Simulation summary

nitrogen-on-oxygen substitutional defect in InGaZnO4 (amorphous, low density, 4.75 g/cm³), on O site, pre-defect bond distances to Ga/In/In = 1.82/2.07/2.17 Å | DFT (r2SCAN) (remark: a learned potential made the glass; not checked against measurements, and a related check on crystals missed; the RPA puts such levels lower in energy; one site in one model) | (+/-) charge transition level below the CBM: 0.84 eV
peroxide center from intrinsic hole trapping (q = +2) in amorphous indium-gallium-zinc oxide with a metal atom ratio of 5:1:3, on atoms up to a few Å from a valence-band-edge O atom initially bound to Zn at 2.00 Å and to In at 2.09 and 2.14 Å | HISS (remark: a learned potential made the glass; not checked against measurements, and a related check on crystals missed; one site in one model) | (2+/0) charge transition level below the CBM: 1.69 eV | (2+/0) charge transition level above the VBM: 1.46 eV